Computed values

crystal  space group  system  functional  substitution energy E_sub [eV]
BaSb2SnZn  Cc, #9  point defect S(Sb) (8-fold site), substitution level 1/12  hybrid DFT (HSE06)  -0.4